Simulation summary

With r2SCAN+rVV10, we obtain for trigonal Pt1 S2 Te2 Zr1 (space group P3m1) a formation energy of -1.10 eV per atom.
With r²SCAN, we obtain for orthorhombic Ba2 O6 Pb1 Ti1 (space group Amm2) a formation energy of -2.68 eV per atom.
Calculations on orthorhombic Fe1 Mo3 V4 (space group Fmmm) with SevenNet-0 (machine-learned potential) yield a formation energy of -0.04 eV per atom.
Calculations on cubic Al1 Cu1 Rh1 Ti1 (space group F-43m) with HSE06 yield a formation energy of -0.73 eV per atom.
Calculations on orthorhombic Li2 Se3 Si1 (space group Imm2) with PBEsol yield a formation energy of -0.83 eV per atom.
Calculations on tetragonal Al1 Cu3 (space group I4/mmm) with r2SCAN-L yield a formation energy of -0.18 eV per atom. Experimentally, Al1 Cu3 (phase not stated) has a formation enthalpy of -16.8 kcal/mol (298 K).
Calculations on triclinic Mg1 P3 Sb1 Sn2 Zn1 (space group P1) with r²SCAN yield a formation energy of -0.26 eV per atom.
Calculations on orthorhombic Al2 As2 P3 Sb3 (space group Imm2) with PBEsol yield a formation energy of 0.05 eV per atom.
Calculations on hexagonal Ag1 Al2 Cu1 O4 (space group P-6m2) (superlattice with 1/1 periodicity) with LDA (remark: doubtful: it includes the strain energy of another functional's geometry) yield a formation energy of -2.31 eV per atom.
Calculations on monoclinic Br1 Cl5 Cs2 Zr1 (space group Cm) with PBEsol yield a formation energy of -2.03 eV per atom.
With WC, we obtain for tetragonal Pb1 Y1 Zr1 (space group P4/nmm) (remark: doubtful: it includes the strain energy of another functional's geometry) a formation energy of -0.49 eV per atom.
With HSE06, we obtain for BeAu2GeO4 (space group I-4) a formation energy of -1.01 eV per atom.
Calculations on rhombohedral Sc2 Se1 Te2 (space group R-3m) with LDA (remark: doubtful: it includes the strain energy of another functional's geometry) yield a formation energy of -1.32 eV per atom.
With PET-OMAD-S+D3(BJ) (machine-learned potential), we obtain for tetragonal Ag1 Mg1 Rb1 Te2 (space group I-4m2) a formation energy of -0.73 eV per atom.
Calculations on monoclinic H3 Nb2 S6 Ta1 (space group Cm) with r2SCAN+D3(BJ)+SOC yield a formation energy of -1.06 eV per atom.
Calculations on tetragonal C1 Ge2 Hf3 Pt3 (space group I-4m2) with LDA yield a formation energy of -0.47 eV per atom.
Calculations on orthorhombic Ba3 Ni4 Pt4 Sr1 (space group Pmm2) with r²SCAN yield a formation energy of -0.41 eV per atom.
With r²SCAN, we obtain for tetragonal Co2 Nb1 Si3 (space group P-4m2) a formation energy of -0.41 eV per atom.
With PBEsol, we obtain for cubic Ca1 Ge1 Mg1 (space group F-43m) a formation energy of -0.51 eV per atom.
Calculations on rhombohedral Rb3 Sb1 Te3 (space group R3m) with LDA yield a formation energy of -0.74 eV per atom.
With r²SCAN, we obtain for rhombohedral Ga1 Ir3 Y2 (space group R-3m) a formation energy of -0.91 eV per atom.
Calculations on orthorhombic In2 La2 O2 S1 Se3 (space group Pmc2$_1$) with r2SCAN+D3(BJ) yield a formation energy of -1.99 eV per atom.
Calculations on MgZnTl2F6 (space group Fm-3m) with LDA yield a formation energy of -2.61 eV per atom.
With PET-OMat-S (machine-learned potential), we obtain for RbNaZnSe2 (space group I-4m2) a formation energy of -0.91 eV per atom.
Calculations on tetragonal Ca1 Ge1 Zn3 (space group I4mm) with mBEEF (remark: doubtful: it includes the strain energy of another functional's geometry) yield a formation energy of -0.35 eV per atom.
Calculations on CdMg3ZnS2Te3 (space group Cm) with PBEsol yield a formation energy of -0.78 eV per atom.
Calculations on trigonal C1 N4 Ru2 W3 (space group P3m1) with PBEsol yield a formation energy of 0.00 eV per atom.
Calculations on monoclinic ordered PbGe$_{0.75}$Sn$_{0.25}$ (space group Cm) with revTPSS (remark: doubtful: it includes the strain energy of another functional's geometry) yield a formation energy of 0.25 eV per atom.
With HSE06, we obtain for cubic As1 Li1 Mg1 Pt1 (space group F-43m) a formation energy of -0.70 eV per atom.
Calculations on tetragonal Ir6 Ta1 W1 (space group P4/mmm) with HSE06 (remark: doubtful: it includes the strain energy of another functional's geometry) yield a formation energy of -0.61 eV per atom.
Calculations on tetragonal Hf1 P2 Ru2 (space group I4/mmm) with PET-MAD-S 1.6 (machine-learned potential) yield a formation energy of -0.89 eV per atom.
Calculations on hexagonal C5 Ti3 W2 (space group P-6m2) with OFR2 (remark: doubtful: it includes the strain energy of another functional's geometry) yield a formation energy of -0.29 eV per atom.